With r2SCAN, we obtain for LaNiCuGa (R3m) a magnitude of the Ni quadrupole coupling constant of 28.7 MHz, a Ni NQR frequency ν_NQR (highest line) of 14.4 MHz, an electric field gradient (EFG) Vzz at copper nuclei of 7.58 ×10²¹ V/m², an EFG asymmetry parameter η at the Cu site of 0.00, a magnitude of the Cu quadrupole coupling constant of 40.3 MHz and a Cu NQR frequency ν_NQR (highest line) of 20.2 MHz.
With r2SCAN+rVV10, we obtain for Ba2ThZrS6 (P21/c) a magnitude of the Th quadrupole coupling constant of 258 MHz, a Th NQR frequency ν_NQR (highest line) of 70.5 MHz, an electric field gradient (EFG) Vzz at zirconium nuclei of 1.34 ×10²¹ V/m², an EFG asymmetry parameter η at the Zr site of 0.31, a magnitude of the Zr quadrupole coupling constant of 5.68 MHz and a Zr NQR frequency ν_NQR (highest line) of 1.67 MHz.
Calculations on Sc2NbCo5Si2 (P4/mbm) with r2SCAN yield a magnitude of the Nb quadrupole coupling constant of 42.6 MHz, a Nb NQR frequency ν_NQR (highest line) of 7.10 MHz, an electric field gradient (EFG) Vzz at silicon nuclei of 0.11 ×10²¹ V/m² and an EFG asymmetry parameter η at the Si site of 0.29.
With r2SCAN, we obtain for ordered Cs1.5Na0.5TcO4 (C2/m, no. 12) a magnitude of the Tc quadrupole coupling constant of 34.1 MHz and a Tc NQR frequency ν_NQR (highest line) of 5.67 MHz.